First-principles data

## tetragonal In2PbRb2Sn in P4mm
MACE-MPA-0 (machine-learned potential) results
isotropic shear modulus μ (Hill approximation): 7.14 GPa
Hill-averaged Young's modulus: 18.15 GPa
elastic modulus C11: 22.38 GPa
elastic modulus C12: 10.37 GPa
elastic modulus C13: 8.20 GPa
elastic modulus C33: 21.03 GPa

## trigonal HfMoS6Sn in P3m1
rMS-RPBEl results
remark: doubtful: it includes the strain energy of another functional's geometry
enthalpy of formation: -0.66 eV atom⁻¹

## cubic AgCs2F6Rb in Fm-3m
MGGAC results
remark: doubtful: a missing or small moment may come from starting with too little spin, or none
average DOS within approximately ±0.2 eV of the Fermi level: 1.022 states/eV per atom

## monoclinic Cl5HSi2 in P21/c, uniaxial strain ∥ [001]: +2.4%
SevenNet-0+D3(BJ) (machine-learned potential) results
V/N: 26.8 Å^3/atom